At the PBEsol+DMFT level, Nb2Cr3Fe (R-3m) shows a maximum PM-phase persistent d-shell moment of 0.803 μB and a max. d-shell μ_inst of 2.016 μB. At the PBEsol+DMFT level, In_Si in triiron silicide (Fe₃Si) (Fm3̄m, cubic) (1 in every 8 substituted) shows a maximum PM-phase persistent d-shell moment of 2.330 μB and a max. d-shell μ_inst of 2.599 μB. At the PBEsol+DMFT level, barium nickel trioxide (BaNiO₃) (P6₃mc, hexagonal) shows a maximum PM-phase persistent d-shell moment of 0.037 μB and a max. d-shell μ_inst of 1.183 μB. According to PBEsol+DMFT, the (010) surface of TiW2NbO8 (Cmm2) (3.4 Å film) has a maximum PM-phase persistent d-shell moment of 1.427 μB and a max. d-shell μ_inst of 1.821 μB. At the PBEsol+DMFT level, the (100) surface plane of NiPt₄Fe₄ (I4/mmm, tetragonal) (film thickness 8.1 Å) shows a maximum PM-phase persistent d-shell moment of 2.743 μB and a max. d-shell μ_inst of 2.925 μB. According to PBEsol+DMFT, the (110) surface plane of nickel monoselenide (NiSe) (P4₂/mnm, tetragonal) (film thickness 9.1 Å) has a maximum PM-phase persistent d-shell moment of 0.727 μB, a max. d-shell μ_inst of 1.093 μB and a QP mass enhancement of 2.648. According to PBEsol+DMFT, MgCu2V2O8 (C2/m) (remark: not the ground state) has a maximum PM-phase persistent d-shell moment of 0.779 μB and a max. d-shell μ_inst of 1.438 μB. According to PBEsol+DMFT, the (001) surface plane of CuNbTe₂ (P2₁/m, monoclinic) (film thickness 6.9 Å) has a maximum PM-phase persistent d-shell moment of 0.109 μB, a max. d-shell μ_inst of 1.728 μB and a QP mass enhancement of 1.079.